- InSbSeTe2, 2D sheet: DFT-PBEsol (remark: doubtful) mean electron effective mass 0.26 electron masses
- orthorhombic ordered Sn0.5Si0.5O2 [#31], on the lattice of GeSiO4: DFT-PBE mean electron effective mass 0.41 electron masses
- rhombohedral NaSr3BiO6 [#167]: DFT-PBE mean electron effective mass 0.45 electron masses
- orthorhombic ordered W0.5Mo0.5O3 [#35], +3% uniaxial strain along [001]: DFT-PBE (remark: doubtful) mean electron effective mass 0.37 electron masses
- monoclinic ordered Sn0.25Si0.75O2 [#12]: DFT-r2SCAN mean electron effective mass 0.39 electron masses
- Mg2CdZn2O5 [R3m], -3% uniaxial strain along [0001]: DFT-PBEsol mean electron effective mass 0.19 electron masses
- cubic Y3TlZnP4 [#215], +1.6% uniaxial strain along [111], other dimensions held: DFT-PBE mean electron effective mass 0.68 electron masses
- orthorhombic InGaAlP3 [#44]: r2SCAN+D3(BJ) (remark: doubtful) mean electron effective mass 0.37 electron masses
- orthorhombic ordered Mg0.5Cd0.5S0.25Se0.25Te0.5 [#25], +1% biaxial strain in the (001) plane: DFT-PBEsol mean electron effective mass 0.13 electron masses
- rhombohedral ordered LiTa0.5Nb0.5O3 [#146], +4.5% uniaxial strain along [1-100], other dimensions held: DFT-PBE mean electron effective mass 0.87 electron masses
- orthorhombic Sb2Se3 [#62]: PBEsol+D3(BJ) (remark: doubtful) mean electron effective mass 0.17 electron masses [experiment: electron mass = 2.2 m_e]
- monoclinic ordered Zr0.75Hf0.25O2 [#15]: DFT-PBEsol mean electron effective mass 0.80 electron masses
- tetragonal Ba3HfTi2O9 [#99]: DFT-PBE mean electron effective mass 0.68 electron masses
- tetragonal ordered InCl0.5Br0.5 [#123]: DFT-PBEsol (remark: doubtful) mean electron effective mass 0.17 electron masses
- cotunnite-type SrH2 [Pnma]: DFT-PBEsol mean electron effective mass 0.59 electron masses
- tetragonal AlPO4 [#82], +2.4% uniaxial strain along [110], other dimensions held: revPBE mean electron effective mass 0.58 electron masses
- tetragonal Sr2ScNbO6 [#123]: DFT-PBEsol (remark: doubtful) mean electron effective mass 0.42 electron masses
- AlTaO4 [Cmc21], at 6 GPa: DFT-PBEsol mean electron effective mass 2.02 electron masses
- Pb4GeSeTe4 [R3m], +0.8% biaxial strain in the (0001) plane: DFT-PBEsol mean electron effective mass 0.50 electron masses
- hexagonal Li8GeO6 [#185], +1% uniaxial strain along [1-100], other dimensions held: DFT-PBEsol mean electron effective mass 0.61 electron masses
- HfGe2SiO8 [Cmmm], +2.4% uniaxial strain along [010]: DFT-PBEsol mean electron effective mass 0.32 electron masses
- TiTeO4 [Cmmm]: DFT-PBE mean electron effective mass 0.43 electron masses
- monoclinic ScInO3 [#8]: DFT-PBE mean electron effective mass 0.32 electron masses
- rhombohedral LiSbS3 [#161]: DFT-r2SCAN mean electron effective mass 0.63 electron masses